Simulation summary

[DD-PBE0 on HSE06 geometries] Si-I, C-Sb pair (C_Si–Sb_Si), charge 0, spin 1/2, about C3v symmetry, nucleus: Si with 3 Si at 2.34 Å and 1 Sb at 2.57 Å, 4.32 Å from the atom with the most spin, mean of 3 alike: net unpaired spin inside the atomic Voronoi polyhedron = 0.048 electrons